{"formula": "Ge2KO6Y", "sg": "C2/c", "xc": "r²SCAN", "electron effective mass at 6° from c* [m_e]": 0.40, "m_e* at 6° from a [m_e]": 0.51, "m_e*[010] [m_e]": 0.58}
{"formula": "Br6CuHgTl2", "sg": "C2/m", "xc": "r²SCAN+rVV10", "m_e*[010] [m_e]": 2.9, "electron effective mass at 2° from the c axis [m_e]": 16, "conduction-band effective mass 2° off the bc-plane normal [m_e]": 43}